Simulation summary

compound, symmetry, functional, formation energy [eV per atom]
La6ZrO12, "R-3, #148", r2SCAN, -3.5
Sr2GaBiSb, Pmmn, r2SCAN+rVV10, -0.8
Ba2Mg4Zn3In, P-4m2, r2SCAN, -0.2
La10C4I15, P-1, r2SCAN+rVV10, -1.5
AgRuO3, "Pmmm, #47", r2SCAN, -0.8
Cs4AcPa3O12, "Im-3m, #229", r2SCAN, -3.0
HoPdGe, "Imm2, #44", r2SCAN, -1.1
Yb5Sn3, "I4/mcm, #140", r2SCAN, -0.7